ordered Rb0.25K0.5Na0.25Cl [P2/m, no. 10] / DFT (PBEsol) / harmonic mean of the directional hole effective masses: 1.504 m_0 / G_VRH: 9.94 GPa / E_VRH: 25.39 GPa / Poisson's ratio (Voigt–Reuss–Hill average): 0.277 / longitudinal sound velocity vl (polycrystalline): 3.745 km/s